Calculated properties

Calculations on gaseous MoO2H2 (name: dihydridodioxomolybdenum) with ωB97M-V//ωB97X-D3(BJ) yield an E(cation, rearranged minimum) − E(cation, neutral geometry) of -3.58 eV and a ΔE_relax (anion, neutral geometry → anion geometry) of -0.52 eV.

With r²SCAN + T-matrix and Boltzmann transport, we obtain for nitrogen-site arsenic in zinc-blende boron nitride (charge +2, defect conc. 1E20 cm-3, w/o free-carrier scattering) (remark: this method missed its lab check on dopants that give free carriers; the defect's scattering is probably a little low; rough, as its electronic state depends on the k-points; the force constants are rough) an average defect scattering rate of 3 THz phonons from the force-constant difference alone of 1.2 ns⁻¹, an average defect scattering rate of 4 THz phonons from the force-constant difference alone of 4.5 ns⁻¹, an average defect scattering rate of 6 THz phonons from the force-constant difference alone of 33 ns⁻¹, an average defect scattering rate of 8 THz phonons from the force-constant difference alone of 150 ns⁻¹, an average defect scattering rate of 12 THz phonons from the force-constant difference alone of 270 ns⁻¹ and an average defect scattering rate of 16 THz phonons from the force-constant difference alone of 200 ns⁻¹.

With LAK on r²SCAN geometries, we obtain for an O atom (bonded to 3 In and 1 Zn; to 2 In and 1 Zn without the defect; 3.57 Å from the defect) at interstitial H (charge -1; as a hydroxyl; nearest metals In at 2.6 Å, Zn at 2.7 Å, In at 2.7 Å, In at 2.7 Å and Zn at 2.8 Å) in amorphous In-Zn mixed oxide with a molar In-to-Zn ratio of 2:1 (remark: such values missed their lab check; a learned potential made the glass; it may ionize in a larger cell; metals trap two of the electrons, and in HSE06 such forms are almost never as stable as charge +1) a ¹⁷O C_Q of -1.93 MHz.

With r²SCAN on r²SCAN+rVV10 geometries, we obtain for an O atom (bonded to Ta of the surface; one of 2 alike) of reacted O2 (split into 2 × O (on Ta)) on clean c-TaN(100) with a distorted structure (coverage = 0.65/nm2) (remark: the thin slab distorts; the surface is metastable, as it has a lower form; other products may be lower) a net Bader charge of the oxygen atom in the ground state of -0.94 e, a q_Bader(O) with the core hole (hole charge included) of -0.62 e and a Bader electron gain ΔN of the adsorbate in response to core ionization (overestimates the transferred charge) of 0.69.